First-principles data

Ti8Mo2NiPt in I4/mmm | vdW-DF-C09 (remark: doubtful: it includes the strain energy of another functional's geometry) | ΔE_f: -0.29 eV atom⁻¹
NaAlSe2 in C2 | r²SCAN | ΔE_f: -1.18 eV atom⁻¹
TiRuAu2 in P4/mmm | GGA-PBEsol | ΔE_f: -0.29 eV atom⁻¹
ordered Ta1.5Nb1.5S2 in Amm2 | rev-vdW-DF2 | ΔE_f: -0.78 eV atom⁻¹
YInS2 in R-3m | HSE | ΔE_f: -1.56 eV atom⁻¹
SbB3P2As2 in P3m1 | r²SCAN+D3(BJ)-ATM+SOC | ΔE_f: -0.14 eV atom⁻¹
AlLaSn in I4/mmm | SCAN (remark: doubtful: it includes the strain energy of another functional's geometry) | ΔE_f: -0.63 eV atom⁻¹
BeMg4S5 in I-4m2 | r²SCAN | ΔE_f: -1.53 eV atom⁻¹
AlInSi2S6 in Cm | PBEsol+D3(BJ) (remark: doubtful: it includes the strain energy of another functional's geometry) | ΔE_f: -0.74 eV atom⁻¹
BaLaPd2P2 in P-3m1 | vdW-DF3-opt2 | ΔE_f: -1.18 eV atom⁻¹
Y2NiGa in P4/mmm | GGA-PBEsol | ΔE_f: -0.50 eV atom⁻¹
Cd3SnSe2Te2 in Fmm2 | r²SCAN | ΔE_f: -0.46 eV atom⁻¹
MgAg2GeS4 in I-4 | MACE-MPA-0 (machine-learned potential) | ΔE_f: -0.54 eV atom⁻¹
Pb6ZnS2Se5 in R3m | r²SCAN | ΔE_f: -0.52 eV atom⁻¹
Zr2Cd in I4/mmm | SG4 | ΔE_f: -0.14 eV atom⁻¹
Ta6AlSn in Pm-3 | MACE-MPA-0 (machine-learned potential) | ΔE_f: -0.12 eV atom⁻¹